DFT results

F-43m InAs(110) on I-42d CuInSe2(101), fit 2 was studied in r2SCAN+rVV10 with HSE06 band edges, where its band offset VBM(film) − VBM(substrate) equals 0.160 eV and its band offset CBM(film) − CBM(substrate) equals -0.291 eV.

Pm-3m NbIr3(100) on Fm-3m TiN(100), fit 2 was studied in r2SCAN+rVV10, where its work per unit area to separate the interface into two free surfaces equals 2.91 J/m², its shortest interatomic distance across the interface equals 2.17 Å and its contact potential Vc equals 2.16 eV.

Within r2SCAN+rVV10, a F-43m GaAs (110)/Pnma LaScO3 (100) stack is found to have a work per unit area to separate the interface into two free surfaces of 1.35 J/m², a shortest interatomic distance across the interface of 1.94 Å and an interface dipole of 1.41 eV.

I4/mcm RbN3 (100)/I-42d CuGaS2 (101) was studied in r2SCAN+rVV10 with HSE06 band edges, where its band offset VBM(film) − VBM(substrate) equals -1.65 eV and its band offset CBM(film) − CBM(substrate) equals 1.72 eV.